First-principles data

Sr4Te3O (Pm-3m) by DFT (PBE) (remark: doubtful: the cell and its end members may not have kept one structure) → enthalpy of mixing ΔH_mix from the Fm3̄m end members SrO and SrTe 345.4 meV/atom